First-principles data

Q: What does r²SCAN give for the (111) surface of Hf6Ni16Ge7 in Fm-3m (no spin)?
A: The E$_{surf}$ is 2.18 J m-2.